First-principles data

| Compound | Symmetry | System | Theory | Remark | Result |
|---|---|---|---|---|---|
| one Cu atom on suspended single-layer 1H-MoS2 with a pair of neighbouring V_S in the upper face | - | adsorption site on approach from below | r²SCAN+rVV10 | - | Bader charge of Cu 0.58 e; local magnetic moment on the Cu atom from Hirshfeld partitioning 0.03 Bohr magnetons; total spin moment M_tot 1 Bohr magnetons; shortest copper–sulfur distance 2.22 Å; shortest copper–molybdenum distance 2.66 Å |
| cubic AlRu | Pm-3m, No. 221 | Al-site Cu at the (110) generalized stacking fault, at the energy maximum along the [001] slip path, | r²SCAN | this method probably overstates the magnetism | Q_Bader(Cu), site nearest the fault plane -0.01 e; nearest-neighbour distance of Cu at the site closest to the fault plane 2.433 Å; net atomic charge of Cu from Bader analysis, far from the fault 0.06 e; distance between Cu and its closest neighboring atom, far from the fault 2.556 Å |
| Ta5N6 | P63/mcm | Cu on N's site | r²SCAN | - | Bader charge on Cu 0.06 e; μ(Cu) 0.0 Bohr magnetons; relaxation volume 3.1 Å3; closest Cu-N contact 2.16 Å; closest Cu-Ta contact 2.58 Å |
| cuprite Cu2O | - | complex of chlorine replacing oxygen and the oxygen vacancy, charge state -1 | r²SCAN | - | net atomic charge from Bader analysis for one Cu atom 1.1 Å from the center of the defect 0.18 e; net atomic charge from Bader analysis for one Cu atom 2.9 Å from the center of the defect 0.25 e; avg. Bader charge (4 Cu sites, 3.0 Å from defect center) 0.57 e; average Bader charge of 2 Cu atoms 3.2 Å from the defect center (lower-valued of 2 types at that distance) 0.22 e; average Bader charge of 2 Cu atoms 3.2 Å from the defect center (higher-valued of 2 types at that distance) 0.60 e; avg. Bader charge (2 Cu sites, 3.3 Å from defect center) 0.28 e |
| an extra Cu atom in amorphous TeO2 | - | charge -1, mean over cells' lowest sites | r²SCAN | a learned potential made the glass | Bader charge of Cu 0.61 e; total spin moment M_tot 0 Bohr magnetons |
| Cu(111) (clean surface) | - | surface Cu atom (bonded to 9 Cu, and to Ge and I of the adsorbate; level with the adsorbate-free surface's top heavy atom) beside reacted GeI4 (split into GeI (on Cu) and 3 × I (on Cu)), adsorbate coverage of 1.14 per nm² | r²SCAN on r²SCAN+rVV10 geometries | other products may be lower | ground-state q_Bader(Cu) 0.05 e; Q_Bader of Cu (final state, incl. core-hole charge) 0.56 e |
| Cu adatom on a free-standing h-BN monolayer with a 21.8° 5-7 grain boundary with N-N bonds | - | deposited from above, final relaxed position | r²SCAN+rVV10 | - | Bader charge of Cu 0.00 e; local magnetic moment on the Cu atom from Hirshfeld partitioning 0.82 Bohr magnetons; total spin moment M_tot 1 Bohr magnetons; shortest copper–nitrogen distance 2.08 Å |
| Cu atom dissolved interstitially in amorphous MgAl2O4 | - | charge -1 e, most stable site in each amorphous cell, cell-averaged | r²SCAN | a learned potential made the glass | Bader charge of Cu -0.62 e; total spin moment M_tot 0 Bohr magnetons |
| alpha-quartz SiO2 | - | complex of nitrogen replacing oxygen and copper in an interstitial position, charge 0, atom: Cu with 1 N at 1.84 Å and 1 O at 1.91 Å, part of the defect | r²SCAN | - | Cu Bader charge q (ground state) 0.60 e |
| Ge | - | copper on a lattice site, at the measured lattice, charge -3, atom: Cu with 4 Ge at 2.28 Å, part of the defect | r²SCAN | - | Cu Bader charge q (ground state) -0.15 e |
| tetragonal Ta4N3 | I4/mmm, No. 139 | vacancy-mediated copper diffusion, ordered alloy, substitutional on the Ta site, paired with a Ta vacancy | r²SCAN | - | net atomic charge of Cu from Bader analysis, lowest-energy state -0.10 e; Cu magnetic moment in the lowest-energy configuration 0.0 Bohr magnetons; defect-induced volume change upon relaxation, lowest-energy state -3.4 Å3; shortest Cu-N distance in the lowest-energy state 2.37 Å; shortest Cu-Ta distance in the lowest-energy state 2.64 Å |
| interstitial Cu atom in low-density a-SiO2 | - | charge: +1, configurational average over supercells | r²SCAN | the glass is a bond-switching model | Bader charge of copper (Cu) at the beginning of the diffusion hop 0.74 e; total magnetic moment in the initial state of migration 0 Bohr magnetons; d_min(Cu–X), X = any atom, migration initial state 1.93 Å; strain energy of the glass in the initial state of migration 0.54 eV |
| tetragonal W2N | I4_1/amd, No. 141 | copper replacing nitrogen | r²SCAN | - | Bader charge on Cu -0.96 e; μ(Cu) 0.0 Bohr magnetons; relaxation volume 11.4 Å3; closest Cu-W contact 2.32 Å; closest Cu-N contact 2.97 Å |
| extra Cu atom in amorphous SiO2 with one OH group per six Si | - | charge +1 e, most stable site in each amorphous cell, cell-averaged | r²SCAN | the glass is a bond-switching model | Bader charge of Cu 0.75 e; total spin moment M_tot 0 Bohr magnetons |
| Cu atom dissolved interstitially in amorphous ZnSnO3 | - | charge +2 e, most stable site in each amorphous cell, cell-averaged | r²SCAN | a learned potential made the glass | Bader charge of Cu 1.17 e; total spin moment M_tot 1 Bohr magnetons |
| one Cu atom on free-standing monolayer 1T-ZrS2 with one S vacancy in the upper face | - | where it lands from below | r²SCAN+rVV10 | - | Bader charge of Cu 0.39 e; shortest copper–sulfur distance 2.17 Å; shortest copper–zirconium distance 2.88 Å |